First-principles data

Q: What does r²SCAN give for WAgAsO6 (P-31c, No. 163)?
A: The nearest neighbours (As–O) is 1.84 Å, the nearest neighbours (W–O) is 1.93 Å and the nearest neighbours (Ag–O) is 2.47 Å.

Q: What does r²SCAN give for CuK2F5 (P4/mmm, No. 123)?
A: The nearest neighbours (Cu–F) is 1.87 Å and the nearest neighbours (K–F) is 2.82 Å.

Q: What does r2SCAN+rVV10 give for PtMgF6 (C2/m, No. 12)?
A: The nearest neighbours (Pt–F) is 1.93 Å and the nearest neighbours (Mg–F) is 1.95 Å.

Task: estimate the r²SCAN result for TlFePuO6 (P-31c).
Answer: nearest neighbours (Fe–O) 2.01 Å, nearest neighbours (Pu–O) 2.06 Å and nearest neighbours (Tl–O) 2.29 Å

Task: estimate the r²SCAN result for PuCdF5 (C2/c, No. 15).
Answer: nearest neighbours (Cd–F) 2.17 Å and nearest neighbours (Pu–F) 2.23 Å

Q: What does r2SCAN+rVV10 give for La6SiSe3S2 (C2/m, No. 12)?
A: The nearest neighbours (La–S) is 2.94 Å, the nearest neighbours (La–Si) is 2.96 Å and the nearest neighbours (La–Se) is 3.07 Å.

Q: What does r²SCAN give for SnGaPtCa (Amm2, No. 38)?
A: The nearest neighbours (Pt–Ga) is 2.64 Å, the nearest neighbours (Pt–Sn) is 2.73 Å and the nearest neighbours (Ca–Pt) is 2.89 Å.

Task: estimate the r2SCAN+rVV10 result for PbSr3Se4 (Pmmm, No. 47).
Answer: nearest neighbours (Sr–Se) 3.10 Å and nearest neighbours (Pb–Se) 3.11 Å

Task: estimate the r²SCAN result for La8CoIn2 (C2/m).
Answer: nearest neighbours (La–Co) 2.52 Å, nearest neighbours (La–La) 2.99 Å and nearest neighbours (La–In) 3.41 Å

Q: What does r²SCAN give for MgCo3B2 (P6/mmm)?
A: The nearest neighbours (Co–B) is 1.99 Å and the nearest neighbours (Mg–Mg) is 2.70 Å.

Task: estimate the r2SCAN+rVV10 result for AgSrBr6 (P-1, No. 2).
Answer: nearest neighbours (Br–Br) 2.42 Å, nearest neighbours (Ag–Br) 2.58 Å and nearest neighbours (Sr–Br) 3.06 Å

Q: What does r2SCAN+rVV10 give for InBa3Se4Br (I4/mcm, No. 140)?
A: The nearest neighbours (In–Se) is 2.55 Å, the nearest neighbours (Ba–Se) is 3.14 Å and the nearest neighbours (Ba–Br) is 3.30 Å.

Q: What does r²SCAN give for Fe2CoZnN (P4/mmm)?
A: The nearest neighbours (Co–N) is 1.88 Å, the nearest neighbours (Fe–N) is 1.89 Å and the nearest neighbours (Fe–Zn) is 2.67 Å.

Task: estimate the r²SCAN result for Ga2Pt2ZrHfLi2 (P-4m2, No. 115).
Answer: nearest neighbours (Hf–Pt) 2.71 Å, nearest neighbours (Pt–Ga) 2.71 Å, nearest neighbours (Li–Ga) 2.72 Å, nearest neighbours (Li–Hf) 2.72 Å and nearest neighbours (Li–Zr) 2.73 Å

Task: estimate the r2SCAN+rVV10 result for CsKAu2Te2 (P-3m1).
Answer: nearest neighbours (Au–Te) 2.72 Å, nearest neighbours (K–Au) 3.60 Å and nearest neighbours (Cs–Te) 3.89 Å

Task: estimate the r2SCAN+rVV10 result for IrY4Te2Se (P2/m, No. 10).
Answer: nearest neighbours (Y–Ir) 2.77 Å, nearest neighbours (Y–Se) 2.92 Å and nearest neighbours (Y–Te) 3.08 Å

Q: What does r²SCAN give for Ba3Au3Sn (C2/m)?
A: The nearest neighbours (Au–Sn) is 2.76 Å, the nearest neighbours (Au–Au) is 3.00 Å and the nearest neighbours (Ba–Au) is 3.34 Å.

Q: What does r2SCAN+rVV10 give for HgAsS2 (C2, No. 5)?
A: The nearest neighbours (As–S) is 2.25 Å and the nearest neighbours (Hg–S) is 2.40 Å.

Q: What does r²SCAN give for In2Rh4NiMg (P4/mmm, No. 123)?
A: The nearest neighbours (Ni–Rh) is 2.66 Å, the nearest neighbours (Rh–In) is 2.66 Å and the nearest neighbours (Mg–Rh) is 2.73 Å.

Task: estimate the r²SCAN result for Hf2MoO12P2 (Pbcn, No. 60).
Answer: nearest neighbours (P–O) 1.52 Å, nearest neighbours (Mo–O) 1.76 Å and nearest neighbours (Hf–O) 2.01 Å

Q: What does r2SCAN+rVV10 give for VTiRb2S4 (Fddd, No. 70)?
A: The nearest neighbours (Ti–S) is 2.30 Å, the nearest neighbours (V–S) is 2.30 Å and the nearest neighbours (Rb–S) is 3.48 Å.

Task: estimate the r2SCAN+U result for WFeZn2O6 (P21/c, No. 14).
Answer: nearest neighbours (W–O) 1.90 Å, nearest neighbours (Zn–O) 1.97 Å and nearest neighbours (Fe–O) 2.00 Å

Q: What does r2SCAN+rVV10 give for InTeF (P21/m)?
A: The nearest neighbours (In–F) is 2.08 Å and the nearest neighbours (In–Te) is 2.83 Å.

Q: What does r²SCAN give for Al4Zn2Sc3 (C2/m, No. 12)?
A: The nearest neighbours (Zn–Al) is 2.51 Å and the nearest neighbours (Sc–Al) is 2.96 Å.